First-principles data

At the rev-vdW-DF2//r2SCAN+rVV10 level, the reaction O-H* + Ru(EtCp)2 → O-Ru(EtCp)* + EtCpH (Ru(EtCp)2 = bis(ethylcyclopentadienyl)ruthenium) at a full inhibitor layer of CF3COOH (bound by CF3COOH + OH* → C2O2F3* + H2O; 3.4 per nm²) on a-SiO2 slab with 4.1 surface OH per nm² (1.45 nm² supercell) (remark: not checked against measurements; one patch of a glass that a learned potential made; the separated products may be too high; the slab has a lower form) shows a reaction energy from the separated reactants to the separated products of 2.36 eV.
At the r2SCAN on r2SCAN+rVV10 geometries level, the reaction Hf-O + H2 → Hf-H + H-O of one molecule with one Hf-O bond in HfO2 glass (one site chosen for a low-lying TS, d(Hf–O) = 1.92 Å, ∠Hf–O–Hf = 113°, 7 O on the attacked Hf, 2 Hf on the leaving O) (remark: barely checked against measurements; a learned potential made the glass; other bonds change too; probably about 0.2 eV too low, to judge by coupled cluster on molecules; the search is unsure in glasses with a metal; the attacked bond doesn't fully break; a higher saddle may lie on the way) shows a barrier height ΔE‡ relative to the infinitely separated molecule and glass of 0.74 eV and a reaction barrier measured from the molecule's most stable state beside the bond of 0.65 eV.
At the RPBE//r2SCAN+rVV10 level, the etch step F2(g) → F (on a further Si and a further Si) + F (on its neighbour Si), with the surface's Si-Si parted (the first reaction of F2 near the Ge-Si back bond of (*Si)2(*SiH)GeH; Ge in place of the reacting Si atom) on H-terminated Si(100)-(2×1), one H per dimer atom (1.18 nm² surface cell) (remark: not checked against measurements) shows an E(product) − E(separated reactants) of -4.67 eV.
According to HSE06 on r2SCAN geometries, an O atom (bonded to 2 Ga and 1 Zn at 1.83 to 1.91 Å) in amorphous InGaZnO4 with a low mass density of 4.75 g cm⁻³ (quenched, defect-free, sample ID 7) (remark: such values missed their lab check; a learned potential made the glass) has a nuclear quadrupole coupling constant C_Q of ¹⁷O of 5.00 MHz.
At the HSE06 on r2SCAN geometries level, an interstitial Rh atom in organosilicate glass (SiCOH) with a single methyl group per Si (ε_F = E_g/2, referenced to the VBM) (remark: not checked against measurements; the glass is a bond-switching model) shows a q of the most stable charge state of 0.00 e.
According to harmonic transition-state theory on r2SCAN+rVV10//rev-vdW-DF2, SiH3OC(CH3)(CHC(CH3)(O))* → SiH2OC(CH3)(CHC(CH3)(O))* + H* on Ru(10-15) (remark: the same calculation in rev-vdW-DF2 missed its lab check on barriers; it probably has a faster way to split; no saddle, as the path falls straight to the products; a reactant or product has no intact minimum) has a log₁₀(k_−1/s⁻¹), reverse step, per site with θ = 1 for each reacting adsorbate, T = 300 °C of -21.6.
According to ωB97X-D3(BJ), gaseous GaCl(NH2)⁻ (singlet, anion of: amidochlorogallium) has a Hirshfeld charge of the gallium atom of -0.14 e, a Hirshfeld charge of the chlorine atom of -0.50 e and a Hirshfeld charge of the amido ligand of -0.36 e.
According to PBE0-D3(BJ) on r2SCAN+rVV10 geometries, one NO molecule in Si27C18O45H54 model of organosilicate glass (SiCOH) with a methyl-to-silicon ratio of 2:3 (guest in the most stable position of one cell, its centre 2.52 Å from the nearest atom of the empty glass, nearest guest–host pair N–O at 2.68 Å) (remark: not checked against measurements; the glass is a bond-switching model; the search can miss sites where the gas takes an electron or reacts; a structure isn't fully relaxed) has an E_sol (vs. free gas, < 0 if bound) of -0.20 eV.
According to optB88-vdW//r2SCAN+rVV10, MoOCl4 adsorbed on a full inhibitor layer of 3-hexyne (bound by hexyne → C6H9* + ½ H2; 3.4 per nm²), less one molecule per cell, on clean tungsten (110) surface (1.48 nm² supercell) (remark: not checked against measurements) has an adsorption energy of the intact molecule, negative when bound of -2.97 eV.
According to rev-vdW-DF2, free-standing 2H-MoSe2 monolayer with As at the Se site (remark: not checked against measurements) has a formation energy of the neutral defect relative to solid As and solid Se of 1.64 eV.
At the optB88-vdW//rev-vdW-DF2 level, an adlayer of EtCp on Ir(211) (1.82 nm² cell) (remark: not checked against measurements) shows an E_form per adsorbate (mean, 0.5 nm⁻², reference states CH4(g), H2(g)) of 4.15 eV, an E_form per adsorbate (mean, 1.1 nm⁻², reference states CH4(g), H2(g)) of 4.17 eV, an E_form per adsorbate (mean, 1.6 nm⁻², reference states CH4(g), H2(g)) of 4.27 eV, an E_form per adsorbate (mean, 2.2 nm⁻², reference states CH4(g), H2(g)) of 4.35 eV, an E_form per adsorbate (mean, 2.7 nm⁻², reference states CH4(g), H2(g)) of 4.86 eV and an E_form per adsorbate (mean, 3.3 nm⁻², reference states CH4(g), H2(g)) of 5.24 eV.
According to DD-RSH-CAM, Si on Cd's site in wurtzite CdSe [P63mc] (remark: spin-orbit coupling matters here, and is left out) has a (0/2+) charge transition level above the VBM of 2.01 eV and a (0/2+) charge transition level below the CBM of 0.09 eV.
According to ωB97M-V/SMD//B3LYP-D4 with 12 explicit outer waters plus a DLPNO-CCSD(T) correction found without them, the aqueous equilibrium [PtCl(H2O)3]⁺ + Cl⁻ ⇌ [PtCl2(H2O)2] + H2O (remark: the same calculation in ωB97M-V/SMD missed its lab check; the method's mean absolute error on like measurements is 2.3 log units) has a log K for binding at 25 °C of 5.5.
At the LAK on r2SCAN geometries level, an O atom (bonded to 2 Ga and 1 Zn at 1.83 to 2.03 Å) (the lower in coupling of 2 such) in amorphous mixed oxide of indium, gallium and zinc in the atomic proportions 1:3:2 (quenched, defect-free, sample ID 1) (remark: such values missed their lab check; a learned potential made the glass) shows a nuclear quadrupole coupling constant C_Q of ¹⁷O of 4.75 MHz.
At the r2SCAN+rVV10 level, 2,2,6,6-tetramethyl-3,5-heptanedione (enol) adsorbed on clean molybdenum (110) surface (1.54 nm² supercell) shows a μ_cell(after adsorption) − μ_cell(before adsorption), positive for the positive end outward of 0.97 e Å, an adsorbate-induced work function shift of -1.17 eV, a zero-point correction to the adsorption energy, ΔE_ZPE of -0.11 eV and a harmonic-limit adsorption entropy at 250 °C, 1 bar of -226 J/(mol K).
At the r2SCAN+rVV10 level, platinum (111) surface, bare before adsorption, with 3.7 × 10¹⁴ I atoms/cm² adsorbed (0.80 nm² surface cell) (remark: r2SCAN+rVV10's magnetism here may be an artefact) shows a mean Bader charge on adsorbed I coordinated to 3 Pt at the fcc site of 0.06 e and a mean bonded I–Pt interatomic distance for added iodine occupying an fcc hollow and attached to 3 Pt of 2.700 Å.
At the PBE0-D3(BJ) on r2SCAN+rVV10 geometries level, the reaction Si-N + HF → Si-F + H-N of one molecule with one Si-N bond in hydrogenated amorphous silicon nitride (SiN:H) with 20% H (modelled as Si44N62H26) (lowest found in a search over such bonds) (remark: the same calculation in r2SCAN+rVV10 missed its lab check on reaction energies; the glass is a bond-switching model) shows an energy of reaction from the separated gas molecule and glass, negative when energetically favored of -1.96 eV.
According to r2SCAN+rVV10 with PBEsol's Born charges and ε∞, a (111) superlattice of perovskite SrTiO3 and CaTiO3 (1 and 3 cation planes in turn, stress-free, space group P21, pseudocubic axes a ≤ b ≤ c, single domain at 0 K and fixed strain) (remark: this method missed its lab check; functionals disagree on how polar it is; the cell is polar, so this may be a frozen ferroelectric's response; omits the quantum motion that keeps real SrTiO3 non-polar) has a lowest principal static dielectric constant of 224, a second-largest eigenvalue of the total (electronic + ionic) dielectric tensor of 357 and a largest eigenvalue of the static dielectric tensor of 406.
At the LAK on r2SCAN geometries level, an O atom (bonded to 2 In and 2 Zn at 1.97 to 2.24 Å) in amorphous mixed oxide of indium, gallium and zinc in the atomic proportions 2:1:1 (quenched, defect-free, sample ID 1) (remark: such values missed their lab check; a learned potential made the glass; the sign means little, as η is near 1) shows a nuclear quadrupole coupling constant C_Q of ¹⁷O of -1.77 MHz.
According to rev-vdW-DF2, SiClF3* → SiClF2* + F* on the Si-terminated tetragonal WSi2(112) surface has a F-Si bond length in the transition state (breaking bond) of 1.77 Å, a rigid-slab imaginary frequency at the first-order saddle point, given as a positive number of 38 1/cm, a q_ads(TS), net Bader charge of -0.51 e and a ZPVE correction to the forward barrier height of -0.04 eV.
According to rev-vdW-DF2//r2SCAN+rVV10, NiAl(110) + 8.7 Cl/nm² (adsorbed on the bare surface) (0.92 nm² surface cell) (remark: r2SCAN+rVV10 missed its lab check on level shifts) has a φ of 4.97 eV and a change in work function from the unmodified surface of 0.08 eV.
According to r2SCAN meta-GGA, [1-100]-tilt (11-21) symmetric grain boundary in hexagonal close-packed rhenium (remark: not checked against measurements) has a separation work with plain, relaxed crystal surfaces as the final state of 7.06 J m-2 and a work of cohesion of the perfect crystal across the grain-boundary planes of 7.24 J m-2.
According to r2SCAN+rVV10, the reaction Ni(tfac)2* → Ni vacancy + Ni(tfac)2(g) (tfac = trifluoroacetylacetonate) at a top Ni atom (originally bonded to 5 Cl) on (10-14) NiCl2 surface (1.44 nm² surface cell) (remark: not checked against measurements; another spin state is close in energy) has an E_des of the etch product of 2.30 eV.
At the PBEsol + Boltzmann transport with a constant mean free path level, Lu3Ru [Pnma, #62] (crystal structure from r2SCAN, cell edges c, a, b in order of increasing length) (remark: not checked against measurements) shows a transverse Lorentz-force magnetoresistance Δρ/ρ (mean over three axes, B × MFP = 100 T nm) of 4.1 %, a transverse Lorentz-force magnetoresistance Δρ/ρ (mean over three axes, B × MFP = 1000 T nm) of 100 %, a longitudinal orbital MR ratio [ρ(B) − ρ(0)]/ρ(0) at Bℓ = 100 T nm, three-axis mean of 2.2 % and a longitudinal orbital MR ratio [ρ(B) − ρ(0)]/ρ(0) at Bℓ = 1000 T nm, three-axis mean of 46 %.